## ordered FeGa$_{0.5}$Al$_{0.5}$ (Pmmm, orthorhombic)
PBEsol+DMFT at 600 K with a fixed double counting results
relative DMFT spectral weight of the magnetic ions at the poorer gap edge (taken as 0 for no gap or a gap set by a wide band): 0.00 %

## MgHg2Se3 (Cmc21)
r2SCAN+U results
shear modulus G: 14 GPa
Young's modulus: 39 GPa

## ordered Hf$_{0.25}$Ti$_{0.75}$O$_2$ (P2/c, monoclinic)
HSE06 hybrid DFT results
computed energy band gap: 4.5 eV

## In$_2$Ti$_2$O$_7$ (C2/m, monoclinic)
r2SCAN meta-GGA results
volume per atom: 14 Å3/atom

## MgAs$_2$ (I4$_1$22, tetragonal)
AFQMC on cohesion (with the RPA's size correction) results
AFQMC atomization energy per atom: 2.92 eV atom⁻¹
relative correlation contribution to the cohesive energy: 57.6 %

## CrTi2O5 (C2/c)
HSE06 hybrid DFT results
computed direct gap E$_g$^dir: 0.66 eV

## Tb2PtGe3 (P6/mmm)
r2SCAN meta-GGA results
E$_{form}$: -1.0 eV atom⁻¹

## Li$_8$Fe$_4$O$_{11}$ (P1, triclinic)
r2SCAN meta-GGA results
largest atom-resolved magnetic moment: 3.81 μ_B
saturation magnetization: 0.00 T
energy by which FM order is favored over the best competing order: -47 meV per magnetic atom